We ran rVV10 on monoclinic LaVTe<sub>4</sub> (lanthanum vanadium telluride) in P2/m and found that its density of states within about 0.2 eV of the Fermi level is 0.747 states/eV per atom, its spin polarisation near the Fermi level is 50.39 % and its largest spin moment on one atom is 1.380 μB.
When La3Mo2N3O4 in Immm is calculated with PET-OMAD-S (machine-learned potential) (remark: without LO-TO splitting), the top optical phonon is 700 cm⁻¹.
We ran RPBE on L12 NbCo<sub>3</sub> and found that its volume is 12 Å³ per atom.
When MgSc2GeO6 in P21/c is calculated with r2SCAN, the calculated band gap is 5.0 eV.
When thiospinel CuTi<sub>2</sub>S<sub>4</sub> in Fd-3m ((001) biaxial strain, ε = -1%) is calculated with LDA (remark: doubtful), the density of states within about 0.4 eV of the Fermi level is 0.442 states/eV per atom.
We ran PBEsol on tetragonal SrHfO<sub>3</sub> (strontium hafnate) in P4/mbm ((110) biaxial strain, ε = -3%) (remark: without LO-TO splitting) and found that its top optical phonon is 829 cm⁻¹.
When trigonal In<sub>3</sub>GaSe<sub>4</sub> (indium gallium selenide) in P3m1 is calculated with r2SCAN+D4, the mean electron mass is 0.11 electron masses.
When hexagonal TaInS<sub>2</sub> (tantalum indium sulfide) in P6<sub>3</sub>/mmc is calculated with r2SCAN, the volume is 21 Å³ per atom.
When tetragonal CuCrTe<sub>2</sub> (copper chromium telluride) in P-4m2 (uniaxial ε_[100] = +2%, ε<sub>⊥</sub> = 0) is calculated with PBEsol, the net moment is 0.8 μB per atom.
When orthorhombic SrAl<sub>2</sub>TiO<sub>6</sub> (strontium aluminum titanium oxide) in Imm2 is calculated with HSE06, the calculated smallest direct gap is 3.703 eV.
We ran PBEsol on orthorhombic Ba<sub>3</sub>ZrTi<sub>2</sub>O<sub>9</sub> (barium zirconium titanium oxide) in Pmm2 (uniaxial ε_[010] = -2.4%, ε<sub>⊥</sub> = 0) and found that its mean electron mass is 0.76 electron masses.
When cubic CdCuAl<sub>4</sub>O<sub>8</sub> (cadmium copper aluminum oxide) in F-43m is calculated with MACE-MPA-0 (machine-learned potential), the lowest optical phonon at the zone centre (negative if imaginary) is 128.3 cm⁻¹.
We ran PBE on tetragonal K<sub>2</sub>TaNbO<sub>6</sub> (potassium tantalum niobium oxide) in P4/mmm and found that its calculated smallest direct gap is 1.807 eV.
We ran PBEsol on monoclinic intermetallic CoNiAl<sub>2</sub> in Pm ((001) biaxial strain, ε = +1.6%) and found that its net moment is 0.1 μB per atom.
We ran PBE on WC-type MoN in P-6m2 and found that its density of states within about 0.2 eV of the Fermi level is 0.559 states/eV per atom and its mean Fermi velocity is 6.122 10⁵ m/s.
We ran PBE on tetragonal intermetallic PrAlSn in I4<sub>1</sub>md ((001) biaxial strain, ε = -1.5%) and found that its density of states within about 0.2 eV of the Fermi level is 2.162 states/eV per atom, its spin polarisation near the Fermi level is 81.64 %, its largest spin moment on one atom is 2.124 μB, its energy relative to the unstrained cell is 3.648 meV/atom and its mean in-plane stress, positive in tension is -1.420 GPa.